AlTi4N5 [R3m] by r²SCAN => total magnetic moment per atom 0.0 μ_B/atom
LiInI [C2/m, No. 12] by r²SCAN => total magnetic moment per atom 0.0 μ_B/atom
MgSnP2Se6 [P-1] by r²SCAN => total magnetic moment per atom 0.0 μ_B/atom
LiSn [I4/mmm, No. 139] by r²SCAN => total magnetic moment per atom 0.0 μ_B/atom